Simulation summary

tetragonal MoNb₄Ge₃ [I4/mcm, No. 140]; r2SCAN+SOC; calculated band gap 0.00 eV
monoclinic HfPbK₂Se₄ [P2/m, No. 10]; r2SCANh; calculated smallest direct gap 1.401 eV
cubic Pt₃Ta [Pm3̄m, No. 221]; DFT-LDA; bulk modulus 314 GPa
orthorhombic Si₂CP₄ [Aea2, No. 41]; HSE06 hybrid DFT; longest distance from C to its first shell of neighbours 1.626 Å
HfZrSeO5 [Pm], -1.5% uniaxial strain along [010]; HSE06+D3; volume 13.3 Å³ per atom
δ-SnAu, under biaxial strain of +1% in the (0001) plane; AM05; density of states within about 0.2 eV of the Fermi level 0.334 states/eV per atom; mean Fermi velocity 11.64 10⁵ m/s; energy relative to the unstrained cell 2.139 meV/atom; mean in-plane stress, positive in tension 1.511 GPa
tetragonal FeYB [P4/nmm, No. 129], under biaxial strain of +1% in the (001) plane; WC; magnetic moment 0.18 μB per atom
tetragonal Ca₄AsSe₂Cl [I4/mmm, No. 139]; MACE-MPA-0 (machine-learned potential); bulk modulus 44 GPa